DFT results

amorphous Lu0.6Zr0.4O1.7 on GaN
functional: r2SCAN with hybrid band edges
remark: a learned potential made the glass; this method failed a lab check: barrier for electrons
electron barrier: 1.428 eV

Si/Si0.46875Ge0.53125 on Ge(001)
functional: HSE06+SOC
electron barrier from the first layer into the second: 0.461 eV
hole barrier from the first layer into the second: -0.248 eV
calculated first layer's gap: 0.469 eV
calculated second layer's gap: 0.681 eV

orthorhombic ScSi(111)/4H SiC(11-20) interface
functional: r2SCAN+rVV10
remark: this method failed a lab check: work of separation
work of separation: 2.44 J/m²

LaPt2 on Ga2AsSb(110)
functional: r2SCAN
interface energy: 0.12 J/m²

junction between Hg0.6875Mg0.3125Se0.9375Te0.0625 and Hg0.5625Mg0.4375S0.6875Te0.3125, strained to ZnTe (001)
functional: HSE06+SOC
electron barrier from the first layer into the second: 0.436 eV
hole barrier from the first layer into the second: 0.060 eV
calculated first layer's gap: 0.635 eV
calculated second layer's gap: 1.132 eV

Mg(0001) on LaScO3(001) (orthorhombic perovskite structure)
functional: r2SCAN+rVV10 with HSE06 band edges
electron barrier: 1.42 eV

V3Ir/ZnO(0001) interface
functional: r2SCAN
interface energy: -0.93 J/m²

tetragonal SrGa4(101)/rhombohedral MoS2(0001) interface
functional: r2SCAN+rVV10
remark: this method failed a lab check: work of separation
work of separation: 0.87 J/m²